Simulation summary

When a scandium–scandium defect pair (Sc_Si–Sc_Si) in 4H-silicon carbide [P6_3mc] (4H polytype, charge -1, spin 1/2, on the quasi-cubic site of Si and the quasi-cubic site of Si, about C1 symmetry, nucleus: Si with 4 C at 1.81 to 1.89 Å, 1.81 Å from the atom with the most spin, mean of 2 alike) is calculated with r2SCAN on HSE06 geometries (remark: the isotropic part lacks core polarization), the Si-29 contact hyperfine constant is 25.5 MHz and the axial spin-dipolar term b of the ²⁹Si A-tensor (A∥ = a_iso + 2b) is 0.47 MHz.
When a lithium–gold defect pair (Li_i–Au_Si) in diamond cubic silicon (charge 0, spin 1, about C3v symmetry, nucleus: Si with 4 Si at 2.36 Å, 5.95 Å from the atom with the most spin, mean of 6 alike) is calculated with r2SCAN on HSE06 geometries (remark: the ground state is unsure; the isotropic part lacks core polarization), the Si-29 contact hyperfine constant is -12.7 MHz and the axial spin-dipolar term b of the ²⁹Si A-tensor (A∥ = a_iso + 2b) is -2.23 MHz.
We ran DFT-HSE06 on a vacancy–titanium defect pair (V_O–Ti_Hf) in hafnon (hafnium silicate) (charge -2, spin 1, about Cs symmetry, nucleus: Si with 3 O at 1.69 to 1.70 Å, 2.85 Å from the atom with the most spin) (remark: the isotropic part lacks core polarization) and found that its Si-29 contact hyperfine constant is 44.9 MHz and its axial spin-dipolar term b of the ²⁹Si A-tensor (A∥ = a_iso + 2b) is 1.75 MHz.
When a nitrogen–hafnium defect pair (N_O–Hf_Si) in α-quartz silica [P3_221] (charge +1, spin 1, about C1 symmetry, nucleus: Si with 3 O at 1.59 to 1.60 Å and 1 N at 1.81 Å, 1.81 Å from the atom with the most spin) is calculated with DD-PBE0 on HSE06 geometries (remark: the isotropic part lacks core polarization), the Si-29 contact hyperfine constant is 31.3 MHz and the axial spin-dipolar term b of the ²⁹Si A-tensor (A∥ = a_iso + 2b) is -0.85 MHz.
We ran r2SCAN on HSE06 geometries on Pd on Si's site in zinc-blende SiGe [F-43m] (an ordered alloy, charge +1, spin 1/2, about C3v symmetry, nucleus: Si with 4 Ge at 2.39 to 2.41 Å, 6.19 Å from the atom with the most spin, mean of 3 alike) (remark: sensitive to the k-mesh; the isotropic part lacks core polarization) and found that its Si-29 contact hyperfine constant is -23.3 MHz and its axial spin-dipolar term b of the ²⁹Si A-tensor (A∥ = a_iso + 2b) is -4.40 MHz.
When Ag on Si's site in beta-Si3N4 [P63/m] (charge -1, spin 1, about Cs symmetry, nucleus: Si with 4 N at 1.67 to 1.74 Å, 3.2 Å from the atom with the most spin) is calculated with r2SCAN on HSE06 geometries (remark: the isotropic part lacks core polarization), the Si-29 contact hyperfine constant is 6.02 MHz and the axial spin-dipolar term b of the ²⁹Si A-tensor (A∥ = a_iso + 2b) is -0.87 MHz.
When an aluminum–aluminum defect pair (Al_Si–Al_Si) in sinoite (disilicon dinitride oxide) (charge 0, spin 1, about C1 symmetry, nucleus: Si with 1 O at 1.61 Å and 3 N at 1.70 to 1.76 Å, 4.35 Å from the atom with the most spin) is calculated with PBEsol on HSE06 geometries (remark: the isotropic part lacks core polarization), the Si-29 contact hyperfine constant is 8.37 MHz and the axial spin-dipolar term b of the ²⁹Si A-tensor (A∥ = a_iso + 2b) is -0.13 MHz.
When a silicon–scandium defect pair (Si_Hf–Sc_Hf) in monoclinic hafnium oxide (charge 0, spin 1/2, about C1 symmetry, nucleus: Si with 5 O at 1.67 to 1.84 Å, part of the defect, 1.73 Å from the atom with the most spin) is calculated with DD-PBE0 on HSE06 geometries (remark: a lower, rearranged state exists; the isotropic part lacks core polarization), the Si-29 contact hyperfine constant is 20.2 MHz and the axial spin-dipolar term b of the ²⁹Si A-tensor (A∥ = a_iso + 2b) is -0.48 MHz.